Calculated properties

Q: What does PBEsol on HSE06 geometries give for a Si dangling bond (backed by three Si) (charge 0; spin moment 1 μB; 0.7 Å into the Si from the Si/SiO2 interface at the channel's lower face; nearest its centre are Si at 0.0 Å, Si at 2.3 Å and Si at 2.3 Å) in a stack of film of ZrO2 on SiO2-covered Si(001) (remark: atoms' shifts narrowly missed their lab check; one small model of the interface)?
A: The initial-state O 1s binding-energy shift caused by the defect (mean over 2 atoms 3.7 Å from the defect's centre) is -0.03 eV, the initial-state Si 2p binding-energy shift caused by the defect (one atom 3.7 Å from the defect's centre) is -0.02 eV, the initial-state Si 2p binding-energy shift caused by the defect (mean over 3 atoms 3.8 Å from the defect's centre) is -0.05 eV and the initial-state Si 2p binding-energy shift caused by the defect (mean over 2 atoms 4.0 Å from the defect's centre) is -0.02 eV.

Task: estimate the LAK on r2SCAN geometries result for an O atom (bonded to 3 In and 1 Zn; 2.92 Å from the defect) at an O vacancy holding one H (charge -1; as H on metal; the missing O was bonded to 2 In and 2 Zn; nearest metals Zn at 1.9 Å, In at 1.9 Å, Zn at 2.4 Å, In at 2.6 Å and Zn at 3.0 Å) in amorphous In-Zn-O with In:Zn = 1:2 (remark: such values missed their lab check; a learned potential made the glass; it may ionize in a larger cell; metals trap two of the electrons, and in HSE06 such forms are almost never as stable as charge +1; the sign means little, as η is near 1).
Answer: quadrupole coupling C_Q of ¹⁷O 1.59 MHz

Q: What does GGA-PBEsol give for the band of the scissor of NH2 bonded to Hf and Si (one mode per cell) at the reacting site after the step N-H* + Hf(NEtMe)4 → N-Hf(NEtMe)3* + HNEtMe on dimerized Si(100)-(2×1) slab with one Si–NH2 and one Si–H bond per dimer (all Si–NH2 on the same side of the row) (simulation cell of 1.2 nm²) (remark: not checked against measurements; the product may have lower forms)?
A: The infrared intensity (per cell, field normal to the surface) is 2.0 km/mol.

Task: estimate the r2SCAN+rVV10 result for an isolated Cu adatom on Mo(110) whose top layer contains Au at a fraction of 1/4 (remark: the added element's arrangement is assumed).
Answer: distance to the nearest Au atom (at its lowest site) 2.48 Å and Bader charge (at its lowest site) -0.14 e

Task: estimate the LAK on r2SCAN geometries result for a Ga atom (bonded to 4 O; 3.90 Å from the defect) at interstitial H (charge -1; as H on metal; nearest metals Ga at 1.6 Å, Zn at 2.1 Å, Zn at 2.8 Å, Ga at 2.9 Å and Zn at 3.5 Å) in amorphous Ga-Zn-O with Ga:Zn = 2:1 (remark: such values missed their lab check; a learned potential made the glass; usually not the lowest form at this charge; includes a lasting rearrangement of the glass).
Answer: quadrupole coupling C_Q of ⁷¹Ga 33.5 MHz

Q: What does LAK on r2SCAN geometries give for a Zn atom (bonded to 4 O; 2.57 Å from the defect) at an O vacancy holding one H (charge -1; as H on metal; the missing O was bonded to 1 Ga and 3 Zn; nearest metals Ga at 1.6 Å, Zn at 1.7 Å, Zn at 2.1 Å, Zn at 2.2 Å and Zn at 3.0 Å) in amorphous Ga-Zn oxide (Ga:Zn = 1:5) (remark: such values missed their lab check; a learned potential made the glass; it may ionize in a larger cell; metals trap two of the electrons, and in HSE06 such forms are almost never as stable as charge +1; the sign means little, as η is near 1)?
A: The quadrupole coupling C_Q of ⁶⁷Zn is 18.3 MHz.

Q: What does r2SCAN molecular dynamics give for one impact of a neutral 25 eV He atom on uncovered W(100) substrate (normal incidence, impact line 0.55 Å from a top W atom and 1.49 Å from another W atom 1.5 Å below the top, slab at 0 K) (remark: one trajectory, not a mean)?
A: The greatest depth of the He (below the host's highest atom, negative above it) is -0.77 Å, the closest approach of the projectile to any W atom is 1.04 Å and the greatest recoil energy of any of the slab's W atoms is 1.23 eV.

Task: estimate the r2SCAN+rVV10//rev-vdW-DF2 result for solid Al2(C11H23NO3)2(Me)2 (C11H23NO3 has SMILES COCCN(CC(C)(C)[O-])CC(C)(C)[O-]) (P-1 phase, molecular solid, 1 formula unit in each primitive cell) (remark: the same calculation in rev-vdW-DF2 missed its lab check on differences between like compounds; melting and decomposition are ignored).
Answer: log10 of the vapor pressure in Pa (25 °C) -13.9, log10 of the vapor pressure in Pa (200 °C) -1.2, log10 of the vapor pressure in Pa (250 °C) 0.9, log10 of the vapor pressure in Pa (300 °C) 2.6 and sublimation temperature at a vapor pressure of 1 Torr 559 K

Q: What does rev-vdW-DF2//r2SCAN+rVV10 give for the reaction O(surface) + 2 HCl(g) → 2 Cl(surface) + H2O(g) on clean (001) surface of anatase TiO2 with 7.0 O nm⁻² exchanged for Cl at a ratio of 2 Cl per O (cell area 1.28 nm²) (remark: not checked against measurements; a rebuilt layer, which a real surface needn't reach; the starting surface has a lower form)?
A: The mean reaction energy (from zero up to this coverage) is -0.85 eV and the mean reaction energy (from 5.5 per nm² up to this coverage) is -0.14 eV.

Task: estimate the r²SCAN result for an Au-for-Al substitution (Au_Al) in hexagonal V2AlC (P6_3/mmc) (remark: not checked against measurements).
Answer: solution energy (against bulk Au and bulk Al) 0.53 eV

Q: What does binary-encounter-Bethe (BEB) theory on G0W0 levels//ωB97X-D3(BJ) give for gaseous PH2(OiPr) (name: isopropoxyphosphine) (remark: not checked against measurements)?
A: The electron energy at the peak of the ionization cross section is 74 eV.

Q: What does RPBE on r2SCAN geometries give for dissolved Be in hexagonal MoP (P-6m2) (chemical potentials bounded by the elemental phases or spontaneous vacancy formation, competing compounds not considered) (remark: the same calculation in r2SCAN missed its lab check; this route is in doubt)?
A: The equilibrium activation energy of diffusion by Mo vacancies, from its most stable site (Mo-rich) is 7.94 eV and the equilibrium activation energy of diffusion by Mo vacancies, from its most stable site (P-rich) is 4.32 eV.

Q: What does DFT-LDA give for monoclinic ZrO2 of space group P21/c doped with Al at a 6.25% cation-site fraction and Cl at a 3.12% anion-site fraction (unstressed, disorder represented by a single Zr30Al2O62Cl2 quasirandom cell) (remark: not checked against measurements)?
A: The shortest edge of the pseudocubic cell is 5.098 Å, the middle edge of the pseudocubic cell is 5.165 Å and the longest edge of the pseudocubic cell is 5.280 Å.

Q: What does DD-r2SCAN give for a Ti-for-Si substitution next to the H interstitial (Ti_Si–H_i) in beta-Si3N4 (spin state with total moment 1 μB for defect charge -2 and 0 μB for defect charge -3, metastable form of the defect at charge -2) (remark: a lower electronic state was found; the pair isn't bound at some charges; such values missed their lab check)?
A: The relaxation energy (charge -2, from the geometry of charge -3) is 1.44 eV, the Huang Rhys factor (charge -2, from the geometry of charge -3) is 28, the effective phonon energy (charge -2, along the -2/-3 configuration coordinate) is 47 meV, the relaxation energy (charge -3, from the geometry of charge -2) is 1.26 eV, the Huang Rhys factor (charge -3, from the geometry of charge -2) is 23 and the effective phonon energy (charge -3, along the -2/-3 configuration coordinate) is 48 meV.

Q: What does one-shot HSE06 on r2SCAN+rVV10 orbitals and geometries give for a free-standing θ-Al2O3(-201) slab (C2/m) with 4 cation layers (bare slab, Miller indices for a 11.8 × 2.9 × 5.6 Å cell) (remark: not checked against measurements; the k-mesh can miss a band edge)?
A: The electron affinity (from the bulk band edge, mean of both faces) is 2.16 eV.

Task: estimate the PBEsol on HSE06 geometries result for a La-for-Hf substitution next to a vacancy on the O sublattice (La_Hf–V_O) in ordered Hf0.5Zr0.5O2 (Pc) (polar orthorhombic phase, Hf and Zr in alternate (001) planes, charge 0, spin 1/2, on the O site with 2 Hf and 1 Zr at a mean 2.11 Å, about C1 symmetry, nucleus: O with 2 Hf at 2.12 to 2.24 Å and 2 Zr at 2.15 to 2.20 Å, 2.2 Å from the atom with the most spin).
Answer: isotropic ¹⁷O hyperfine coupling a -10.2 MHz, axial ¹⁷O hyperfine coupling b (A∥ = a + 2b) -1.46 MHz, quadrupole coupling eQVzz/h of ¹⁷O -1.22 MHz and net spin on the atom (in its Voronoi cell) 0.011 electrons